Calculated properties

SnGeSi4N8 (Pm)
functional: PBEsol
E_f: -0.76 eV atom⁻¹

barium zirconium titanium oxide Ba2ZrTiO6 (P4/mmm), -0.75% biaxial strain in the (001) plane
functional: PBE
calculated minimum direct energy gap: 2.307 eV

AgB3P3 (Pm)
functional: PBE
unit cell dimension a: 5.630 Å
length of lattice vector b: 4.295 Å
lattice parameter c: 5.641 Å
crystallographic density Dx: 3.267 g cm⁻³
average nearest-neighbor distance: 1.848 Å
lattice parameter β (conventional cell): 119.7 °

Sn2CO6 (C222)
functional: PBE
E_f: -1.06 eV atom⁻¹

NaInO2 (P4mm)
functional: SevenNet-l3i5 (machine-learned potential)
E_f: -1.20 eV atom⁻¹

sodium lithium niobium oxide NaLiNb2O6 (R3)
functional: PBEsol
unit cell dimension a: 5.337 Å
lattice parameter c: 13.81 Å
crystallographic density Dx: 4.559 g cm⁻³
average nearest-neighbor distance: 1.957 Å

SnO2 (tin dioxide) (P3121), -0.5% biaxial strain in the (10-10) plane
functional: PBE
E_strained − E_unstrained: 0.063 meV/atom
average in-plane stress (σxx + σyy)/2 (tensile > 0): -0.148 GPa

cerium iridium arsenide CeIrAs (P63/mmc)
functional: PBEsol
V/N: 19.7 Å³ per atom

ScH2Cl (P6/mmm)
functional: PBEsol
V/N: 13.0 Å³ per atom

Au-Cu compound AuCu6 (R-3m)
functional: LDA
remark: doubtful: it includes the strain energy of another functional's geometry
E_f: 0.08 eV atom⁻¹

L21 FeCo2In, +2% uniaxial strain along [111]
functional: TPSS
magnetic moment: 1.27 μB per atom

α-quartz silica
functional: HSE06
calculated band-gap energy: 7.52 eV
measured: band gap 9.0 eV (quartz, approximate)

titanium tin oxide Ti3SnO8 (C2/m), +1.2% biaxial strain in the (001) plane
functional: LDA
directionally averaged hole effective mass (harmonic mean): 2.277 m₀
E_strained − E_unstrained: 2.649 meV/atom
average in-plane stress (σxx + σyy)/2 (tensile > 0): 3.587 GPa

PrNi3Ga9 (R32)
functional: PBE
E_f: -0.43 eV atom⁻¹

Cd3S2Se (P3m1), -0.75% biaxial strain in the (0001) plane
functional: PBE
unit cell dimension a: 4.217 Å
lattice parameter c: 20.92 Å
crystallographic density Dx: 4.951 g cm⁻³
average nearest-neighbor distance: 2.583 Å
min. Cd–1NN distance: 2.559 Å
distance from cadmium to the furthest atom in its first coordination sphere: 2.677 Å

MoP (molybdenum phosphide) (P-6m2), -2.4% biaxial strain in the (0001) plane
functional: PET-MAD-S 1.6 (machine-learned potential)
minimum optical phonon frequency ω_min at the Γ point (imaginary modes negative): 349.2 cm⁻¹